Computed values

Crystal	Space group	System	experiment	Method	Result
HfEuP2	R-3m, rhombohedral	-	-	r2SCAN	net magnetic moment μ 0.00 Bohr magnetons per atom
Sn2Pt2Ac	I4/mmm, tetragonal	-	-	r2SCAN	calculated density 12.02 g/cc; atomisation energy per atom 5.21 eV per atom; electronic density of states at the Fermi level N(EF) 0.412 per eV per atom
HfO2: polar orthorhombic HfO2 with 1 Sr and 2 H added, and 1 Hf and 1 O removed, in charge state +1, structure d0305c	-	-	-	PBEsol	energy relative to the starting structure -1.00 eV
NbOI2	C2, monoclinic	-	-	HSE06	computed min. direct gap 1.76 eV
PdTiGe	Pnma, orthorhombic	-	-	r2SCAN	computed VBM–CBM gap 0.00 eV
ScAu2Ga	Fm-3m	-	-	r2SCAN	net magnetic moment μ 0.00 Bohr magnetons per atom
BaTh2RhIr2	Cmcm	-	-	PBE	enthalpy of formation -0.73 eV per atom
IrOsCaSi2	I-4m2, tetragonal	(001) facet	-	r2SCAN	surface energy per unit area 1.20 J/m²
Rh2O3(II)-type In2O3	-	substitutional N on the O site (NO)	-	the study of a defect (r²SCAN, against HSE06's band edges)	defect formation enthalpy at mid-gap EF under the growth conditions most favourable to the defect 2.74 eV
BeZrSi	P6_3/mmc, hexagonal	(10-12) facet	-	RPBE	RPBE ΔE_ads(*N) -1.88 eV
MgZnSeTe on +0%-strained Ga3InPAs3 (cation first)	-	-	-	PBEsol	magnitude of the lattice strain in the barrier layer 5.10 %
BaNiSi	Pnma	-	-	r2SCAN	enthalpy of formation -0.48 eV per atom
AgYTe2	P3m1, trigonal	Te-site vacancy (VTe)	-	the study of a defect (r²SCAN+rVV10, against HSE06's band edges)	defect formation enthalpy at mid-gap EF under the growth conditions most favourable to the defect 1.83 eV
wurtzite LaN	-	-	LaN (Fm-3m): formation enthalpy -72 kcal/mol (298 K)	r2SCAN	enthalpy of formation -1.50 eV per atom
Ra2ScAlO5	Imma	-	-	r2SCAN	V/N 15.6 Å3/atom
C15 Pt2Na	Fd-3m, cubic	(111) facet, alternative termination	-	r²SCAN+rVV10	surface energy per unit area 1.52 J/m²